Simulation summary

Compound; Space group; Case; lab value; Functional; Remark; Result
Fe; Fm-3m; (001) surface, 15.3 Å film; Fe (δ, Im-3m): mean surface energy = 2.08 J/m² (polycrystal); MEAM (force field); -; surface energy 2.35 J/m2
MoS8W3; Pmm2, orthorhombic; -; -; PBE+D3(BJ); -; "lattice constant a 3.153 Å; lattice constant b 12.11 Å; lattice constant c 5.460 Å"
Al2As2In3Sb3; Imm2, orthorhombic; (100) slab, 8.9 Å thin film; -; DFT-r2SCAN; -; electron affinity 3.96 eV
Hg3Te5Zn2; Imm2, orthorhombic; -; -; Stillinger-Weber (force field); -; "shear modulus (Hill average) 16.85 GPa; Young's modulus (Hill average) 45.17 GPa; highest zone-centre vibration of the computed cell 267.8 cm⁻¹; Poisson's ratio (Hill average) 0.340; longitudinal speed of sound in a polycrystal 3.101 km/s; transverse speed of sound in a polycrystal 1.526 km/s"
AuSb2; Pa-3, cubic; arsenic dopant on an antimony site, substituted fraction x = 1/16; -; DFT-PBEsol; -; density of states within about 0.4 eV of the Fermi level 0.403 states/eV per atom
NTa; -; (11-20) film, approximately 7 Å thick, with Nb on the outermost Ta sites; -; DFT-PBEsol; -; work function 4.07 eV
O4SiTi; I41md, tetragonal; vanadium dopant on a titanium site, 25% V-doped; -; DFT-HSE06; -; "computed widest gap near the Fermi level 2.950 eV; computed gap between filled and empty levels 2.950 eV; net spin moment of the cell 1 μB; largest spin moment on one atom 1.015 μB"
BaGe2Pb; C2/m, monoclinic; -; -; DFT-r2SCAN; -; volume 28.5 Å³/atom
umangite (Cu3Se2); -; -; -; MS2; -; density of states within about 0.4 eV of the Fermi level 0.556 states/eV per atom
AlAs6BGa2In2; Cm, monoclinic; -; -; DFT-PBEsol; -; energy of mixing from In2Ga3AlAs6 and In2B3AlAs6 in the Cm structure 7.603 meV/atom
Sc3AlN4; Pm-3m; neutral N vacancy (next to 2 Al and 4 Sc), 32-atom cell, from the pure elements; -; DFT-PBEsol; -; defect formation energy 3.26 eV
NbSe4W; P-3m1, trigonal; bismuth dopant on a niobium site, 25% Bi-doped; -; GFN1-xTB (tight binding); doubtful: it relaxed to a cell whose proportions differ from the given one's by over 8%; density of states within about 0.4 eV of the Fermi level 0.538 states/eV per atom
MgO4Sn3; Amm2, orthorhombic; -; -; MACE-MPA-0+D3(BJ) (machine-learned potential); without LO-TO splitting; top optical phonon 538 cm-1
Pd; -; (001) film, approximately 10 Å thick, with Au on the outermost Pd sites; -; DFT-PBEsol; -; density of states within about 0.2 eV of the Fermi level 1.263 states/eV per atom
matlockite-type BrFSr; P4/nmm, tetragonal; (100) slab, 8.3 Å thin film; -; DFT-PBEsol; -; surface energy 0.45 J/m2
AgAsBiI; P3m1, trigonal; (11-20) slab, 6.4 Å thin film; -; DFT-PBE; -; surface energy 0.31 J/m2